[HSE06] Sn₂As₂Te₅ in P3̄m1, #164: calculated bandgap energy = 0.3 eV